Simulation summary

Crystal & Symmetry & Case & Method & Remark & Result \\
\hline
Rb$_2$InGaAs$_2$O & #8 & at 4 GPa & PBEsol & - & hole mass (harmonic mean over directions) 0.378 m_e \\
ZnCdMnNbO$_6$ & #1 & spins alternating (100) planes & r2SCAN+rVV10 & - & net moment 0.00 μB per atom \\
Li2I3BrF2 & I4mm & - & r2SCAN+D3(BJ) & doubtful: the gap is so narrow that the bands may be crossed or inverted & calculated smallest direct gap 0.425 eV \\
Nb$_3$TiGe$_2$Sn$_2$ & #156 & - & r2SCAN & - & density of states within about 0.2 eV of the Fermi level 0.470 states/eV per atom; shear modulus (Hill average) 51.55 GPa; Young's modulus (Hill average) 136.1 GPa; elastic constant C11 153.7 GPa; elastic constant C12 104.6 GPa; elastic constant C13 109.7 GPa \\
ZnPo & #225 & - & LDA & - & energy of formation 0.10 eV per atom \\
Ir$_2$Pb$_5$ & #15 & - & r2SCAN & - & bulk modulus 81 GPa \\
Li2GeSe3 & Imm2 & - & PBEsol & - & mean electron mass 0.33 electron masses \\
Cu$_2$Fe$_2$TeO$_6$ & #12 & - & SOGGA & - & net moment 0.73 μB per atom \\